cobalt cluster containing 6 atoms, supported on copper(111) (minimum-energy surface-parallel geometry) was studied in r2SCAN+rVV10, where its closest Co···Co contact within the cluster equals 2.34 angstrom, its distance to the nearest surface Cu atom equals 2.41 angstrom, its overall charge state of the cluster from Bader charge analysis equals 0.54 e, its net Hirshfeld spin moment of the cluster equals 12.1 μ_B and its E$_{adh}$ (vs. isolated cluster at its as-adsorbed geometry, positive if bound) equals 10.41 eV.

Within ωB97M-V//r2SCAN+rVV10, the etch reaction HfF4(s) + 3 H2(g) → HfH3F(g) + 3 HF(g) of bulk HfF4 in C2/c (remark: only r2SCAN+rVV10 has a lab check's verdict) is found to have a net reaction energy per atom removed of 9.31 eV.

Within scalar-relativistic r2SCAN, an isolated pair of neutral Ne and Co atoms (lowest electronic state found, classical scattering by the repulsive part of the potential, Ne striking Co at rest, by laboratory energy) (remark: not checked against measurements) is found to have a nuclear stopping cross section per target atom at a projectile energy of 134 eV of 128 eV Å², a nuclear stopping cross section per target atom at a projectile energy of 403 eV of 215 eV Å², a nuclear stopping cross section per target atom at a projectile energy of 1342 eV of 341 eV Å² and a nuclear stopping cross section per target atom at a projectile energy of 4027 eV of 472 eV Å².

Within ωB97M-V/C-PCM//B3LYP-D4, F⁻-mediated aqueous Si–N bond hydrolysis in the Si(NHSiH$_3$)$_3$-NH$_2$ cluster model of SiN_x (explicit solvation by 3 further H2O, 1 mol dm⁻³ etchant, by an associative mechanism) (remark: this method missed its lab check; the change with temperature is unreliable; ωB97M-V's Si-N barriers are far below those from measured etch rates) is found to have a log10 of the per-bond transition state theory rate in s⁻¹ at 80 °C in 1 M etchant of -5.1.

Within HSE06 on r2SCAN geometries, an O atom (bonded to 1 Ga and 3 Zn at 1.90 to 2.13 Å) in amorphous 2:1:2 indium-gallium-zinc oxide (defect-free quenched configuration #3) (remark: such values missed their lab check; a learned potential made the glass) is found to have a C_Q (e²qQ/h) of ¹⁷O of 1.95 MHz.

the gas-phase ligand-exchange reaction MoO₂I₂ + AlCl₃ → MoO₂ClI + AlCl₂I was studied in collision-limit rate theory on CCSD(T)//ωB97X-D3(BJ) (remark: not checked against measurements; no saddle was found, and the real rate may be far lower), where its log10 of an upper limit on the rate constant (cm³ molecule⁻¹ s⁻¹) at 100 °C in the high-pressure limit equals -11.4, its log10 of an upper limit on the rate constant (cm³ molecule⁻¹ s⁻¹) at 200 °C in the high-pressure limit equals -10.8, its log10 of an upper limit on the rate constant (cm³ molecule⁻¹ s⁻¹) at 300 °C in the high-pressure limit equals -10.5 and its log10 of an upper limit on the rate constant (cm³ molecule⁻¹ s⁻¹) at 400 °C in the high-pressure limit equals -10.2.

Within HSE06+rVV10 on r2SCAN+rVV10 geometries, one Ti atom on free-standing monolayer 1H-WS2 with a vacancy of one W and three of its S neighbours (cut from the upper face) (remark: not checked against measurements; leaving the opening costs more) is found to have an out-of-plane diffusion barrier across the sheet from the top side, from the landing site of 0.07 eV, a through-layer migration barrier for an atom landing on the lower face, relative to its landing site of 0.10 eV and a barrier to cross the sheet from its most stable binding site of 0.16 eV.

Li/Hf co-substituted wurtzite AlN with cation-site fractions of 12.5% Li and 25% Hf (zero stress, one Al$_{30}$Hf$_{12}$Li$_6$N$_{48}$ special quasirandom structure (SQS)) was studied in DFT-PBEsol (remark: not checked against measurements), where its unit-cell dimension a equals 3.306 angstrom and its cell parameter c equals 4.840 angstrom.

Within B2GP-PLYP-D3(BJ)//ωB97X-D3(BJ), gaseous GeI (name: iodogermylidyne radical) (remark: not checked against measurements) is found to have a first vertical ionization energy of 7.19 eV, an adiabatic ionization energy of 7.14 eV and an adiabatic EA of 1.44 eV.

Within RPBE//r2SCAN+rVV10, the etch step (*NH)2(*O)Si(OH) + HF(g) → (*NH)(*O)SiF(OH) + *NH2 (HF breaking the Si-N back bond, with a neighbouring group of the surface as the proton's relay) on amorphous Si$_2$N$_2$O surface bearing 1.7 NH$_2$ groups, 3.4 OH groups and 3.4 NH groups per square nanometer (cleavage of the 1.70 Å bond of the Si initially coordinated by O at 1.62 and 1.66 Å and N at 1.70 and 1.73 Å, cell area 1.18 nm²) (remark: not checked against measurements; its edge-sharing tetrahedra may be unusually reactive; one patch of a glass that a learned potential made; one site of one small amorphous model; the surface is metastable, as it has a lower form) is found to have a reaction energy ΔE$_r$ (product relative to isolated reactants) of 0.92 eV.

surface-bound SiH$_3$I on silicon-terminated NiSi$_2$(111) was studied in rev-vdW-DF2 (remark: this method missed its lab check), where its surface binding energy of the adsorbate, E$_b$ (negative if bound) equals -0.39 eV and its formation energy (gas-phase references: SiH$_4$, HI, H$_2$) equals -1.04 eV.

BaCuBi in P6$_3$/mmc (geometry optimized at the r²SCAN level) was studied in r2SCAN + SOC (remark: without dispersion, so weakly bound layers or chains may lie too far apart; its Fermi surface is small, so slight doping could change this greatly; it has a gap, or nearly one, in some functional, so may be no metal), where its ρλ along the a axis at constant λ equals 252 ×10⁻¹⁶ Ω m², its (ρ₀λ)_c, constant mean free path equals 742 ×10⁻¹⁶ Ω m² and its ρ·λ (constant-MFP model, with ρ taken as 3/Tr σ) equals 323 ×10⁻¹⁶ Ω m².

the electron-induced loss of a singly charged hydrogen cation from gas-phase PH(CF$_3$) leaving neutral P(CF$_3$) and 2 free electrons was studied in r2SCAN-D4//ωB97X-D3(BJ) (remark: not checked against measurements), where its thermochemical threshold at 0 K equals 16.86 eV.

Within scalar-relativistic PBE0, the Ni–Ga pair (neutral atoms, isolated) (lowest electronic state found, relative to the separated-atom limit) (remark: not checked against measurements) is found to have an interaction energy at a separation of 2 Å of -1.496 eV.

Within DFT-r2SCAN, Ar interstitial migration in m-zirconia (path: the lowest for long-range travel within one plane, charge 0) (remark: not checked against measurements) is found to have a ΔP$_{min}$, lowest principal value of the transition-state elastic dipole tensor less the orientational average of the ground-state one (P > 0 for expansion) of -1.2 eV, a middle eigenvalue of ΔP = P$_{saddle}$ − ⟨P$_{ground}$ state⟩, with ⟨ ⟩ the average over orientations (positive for lattice expansion) of 13.8 eV and a maximum eigenvalue of the elastic dipole difference P$_{saddle}$ − ⟨P$_{gs}$⟩, with ⟨ ⟩ the average over orientations (positive = expansive) of 26.6 eV.

Within LDA on r2SCAN+rVV10 geometries, a free-standing Hf$_{0.5}$Zr$_{0.5}$O$_2$ slab (parent phase: tetragonal P42/nmc, orientation: (110), cation layers: 6) (indexing cell: 3.6 × 3.6 × 5.2 Å, cation order: alternating Hf/Zr planes, H$_2$O coverage: 2 per 26 Å² cell on each face) (remark: not checked against measurements) is found to have an energy of the uncleaved crystal above the bulk monoclinic phase (space group P21/c) of 84.7 meV per cation.